{"compound": "corundum-type vanadium(III) oxide", "system": "+2.4% uniaxial strain along [0001], other dimensions held", "method": "r²SCAN", "magnetic moment [μB/atom]": 0.80}
{"compound": "CoY3Zn2", "space_group": "P4/mmm", "method": "GGA-PBEsol", "magnetic moment [μB/atom]": 0.08}
{"compound": "FeIn2", "space_group": "Fmmm", "system": "on the lattice of FeSn2", "method": "vdW-DF-cx", "magnetic moment [μB/atom]": 0.00}
{"compound": "B2 MnPd", "space_group": "Pm-3m", "system": "+1% biaxial strain in the (110) plane", "method": "LDA", "remark": "not the ground state", "magnetic moment [μB/atom]": 2.13}